Simulation summary

formula; symmetry; functional; remark; formation energy per atom [eV atom⁻¹]
Na₃GaH₆; Fm-3m, cubic; BLYP; doubtful: it includes the strain energy of another functional's geometry; -0.10